First-principles data

1. an O vacancy near the interface of Al2O3 on 4H-SiC(0001), 0.8 Å into the amorphous Al2O3 from interface 1, the Si face, (0001), of 4H-SiC against Al2O3, at a site bonded to 1 Al + 1 Si, Fermi level at the VBM of 4H-SiC, against O2 molecules: HSE06 (remark: one site in one model; a lower structure may be missing; not checked against measurements) defect formation energy in charge state +2 3.24 eV
2. TiO2 with a rutile-type crystal structure, (001) epilayer with 25% of the coherency strain for WO2, I-4 structure, axes of the rutile prototype with a ≤ b, monodomain at 0 K, mechanically clamped: LDA (remark: the same calculation in r2SCAN+rVV10 missed its lab check; its symmetry isn't settled; undoped rutile TiO2 comes out much too soft) through-thickness large-signal dielectric constant κ for a ±1 MV/cm field swing 375, out-of-plane polarization change ΔP⊥ under an applied field of 1 MV/cm 33.09 μC/cm², out-of-plane Wst at 1 MV/cm 12.96 J/cm³
3. Sc + Os system (two neutral atoms in free space), lowest potential curve found, separated-atom asymptote set to zero: scalar-relativistic LDA (remark: not checked against measurements) interaction energy at a separation of 0.7 Å 647.0 eV, interaction energy at a separation of 0.8 Å 370.3 eV, interaction energy at a separation of 0.9 Å 214.9 eV
4. surface dissociation step Si2H6(ad) → 2 SiH3(ad) on CoSi(100), Co/Si termination: optB88-vdW//rev-vdW-DF2 (remark: not checked against measurements) energy change of the surface reaction, each species adsorbed on its own -0.13 eV
5. reaction between neutral C3H4N2 and the [Ag(H2O)5]⁺ cation in water that yields [Ag(C3H4N2)(H2O)3]⁺ and releases 2 H2O, ligand, in any protonation state: pyrazole: PBE0-D3(BJ)/SMD//B3LYP-D4 with no outer waters (remark: the same calculation in ωB97M-V/SMD missed its lab check; the method's mean absolute error on like measurements is 8.8 log units; a structure keeps a stray imaginary mode) log10 of the stability constant at 25 °C 4.0
6. Ca/Hf co-substituted Al0.75Sc0.25N in the layered hexagonal phase, kept flat, with cation-site fractions of 2.08% and 2.08%, respectively, cell and ions relaxed to zero stress, single Al34Sc12HfCaN48 SQS cell: LDA (remark: the same calculation in HSE06 missed its lab check) calculated energy band gap (counting any defect levels) 1.75 eV
7. B-Nb2O5 (space group C2/c), Ru on Nb's site: HSE06 FWHM at 300 K of the luminescence from hole capture by a centre of charge -1 0.62 eV
8. RhSi (space group Pnma), N trapped at a vacancy of Si, N next to 2 Si and 3 Rh: r²SCAN+rVV10 on rescaled r²SCAN geometries (remark: not checked against measurements) Eb of interstitial N to the vacancy (no ZPE, Eb > 0 for attraction) 1.19 eV, energy released when the vacancy captures an interstitial N atom (positive if exothermic, with r²SCAN zero-point correction) 1.23 eV
9. GaEt3 adsorbed on bare Rh(111), coverage 1.01 per nm², reacted: split into GaC2H5 (on Rh) and 2 × C2H5 (on Rh), 2 Ga-C bonds opened: rev-vdW-DF2 (remark: the same calculation in r2SCAN+rVV10 missed its lab check; other products may be lower) reaction energy for chemisorption from the gas, with reaction at the surface (negative = exothermic) -2.98 eV
10. amorphous GaF3, reaction Ga(CH3)2* + F* + Al(CH3)3(g) → Ga(CH3)3* + AlF(CH3)2(g) at a top Ga atom (originally bonded to 5 F), 1.39 nm² cell: RPBE//r²SCAN+rVV10 (remark: not checked against measurements; a state may be metastable; one site of one small amorphous model) ΔE_uptake of the ligand -1.18 eV
11. theta-aluminum(III) oxide (space group No. 12), point defect Mg_{i}, in the lowest-energy configuration along its migration path: r²SCAN (remark: a rival form or path lies close; not checked against measurements) relaxation volume (charge state +2, electron reservoir at the VBM) 11.9 Å³, relaxation volume for q = +2, EF at the CBM 26.3 Å³
12. pristine Ru(0001), tricarbonyl(trimethylenemethane)ruthenium adsorbed on a full inhibitor layer of acetic acid (bound by AcOH → C2H3O2* + ½ H2; 7.6 per nm²), less one molecule per cell,, 1.57 nm² supercell, gas pressure 10 Pa: transition-state theory on optB88-vdW//r²SCAN+rVV10 (remark: not checked against measurements; the inhibitors move aside, over an unknown barrier; with estimated vibrations) log10 of the equilibrium site occupancy (fraction of sites) by the intact molecule at 250 °C, neglecting reactions -8.8
13. reaction Mo(Cp)* → Mo(cyclo[CCHCHCHCH])* + H* on Si-terminated Mo3Si(110): optB88-vdW//rev-vdW-DF2 (remark: this method puts whole depositions too far uphill) energy change of the surface reaction, each species adsorbed on its own 0.63 eV
14. InMe3 adsorbed on a free sheet of graphene, coverage 0.77 per nm², intact: r²SCAN+rVV10 q_ads (Bader, net) 0.00 e, ΔΦ 0.15 eV
15. perovskite BaTiO3:Hf (1 Hf_Ti per 8 f.u.), fully relaxed, space group R3m, pseudocubic a ≤ b ≤ c, single-domain response at constant strain, 0 K: PBEsol (remark: the same calculation in r2SCAN+rVV10 missed its lab check; the cell is polar, so this may be a frozen ferroelectric's response) mean static relative permittivity 44.9, static κ along the a axis 44.9, εb(0) 44.9, εc(0) 44.9
16. interstitial O2 molecule in amorphous In-Ga-Zn oxide (In:Ga:Zn = 3:1:1), site by a void, relaxed structure for q = 0: triplet O2, r(O–In) = 2.61 Å at one end, no O–metal bond at the other: HSE06 (remark: a learned potential made the glass; not checked against measurements, and a related check on crystals missed; one site in one model) effective two-electron correlation energy (U_eff) 0.52 eV